First-principles data

* ordered In0.8Al0.2As(100) slab in I-4, tetragonal, film thickness 4.7 Å: DFT-PBEsol surface energy 0.89 J/m2
* Bi5Sb7(010) slab in Cm, monoclinic, film thickness 6.6 Å: DFT-PBEsol surface energy 0.49 J/m2
* Ta6CrRu in I4/mmm, (100) surface, 8.9 Å film: MACE-MPA-0 (machine-learned potential) surface energy 2.41 J/m2
* PrCu2Sn2 in P4/nmm, (100) surface, 4.4 Å film: DFT-PBEsol surface energy 1.00 J/m2
* Li2CdGe(110) slab in Fm-3m, cubic, film thickness 9.0 Å: DFT-PBEsol surface energy 0.54 J/m2
* PdGaO2(10-10) slab in R-3m, rhombohedral, film thickness 8.4 Å: MACE-MPA-0 (machine-learned potential) surface energy 1.41 J/m2
* V3Al in P4/mmm, (110) surface, 10.8 Å film: DFT-r2SCAN surface energy 2.51 J/m2
* Zr2TaGe2(100) slab in P4/mbm, tetragonal, film thickness 10.4 Å: DFT-PBEsol surface energy 2.55 J/m2
* Ag2CuInS4(100) slab in I-4, tetragonal, film thickness 5.6 Å: DFT (LDA) (remark: doubtful: it includes the strain energy of another functional's geometry) surface energy 0.58 J/m2
* Ag2AlBSe4(100) slab in I-4, tetragonal, film thickness 5.8 Å: DFT-PBEsol surface energy 0.59 J/m2
* FeBi2HfO6(010) slab in P2_1/c, monoclinic, film thickness 12.0 Å: DFT-HSE06 surface energy 0.69 J/m2
* Sc4TiIr5 in P4/mmm, (110) surface, 6.5 Å film: PET-OMAD-S (machine-learned potential) surface energy 2.03 J/m2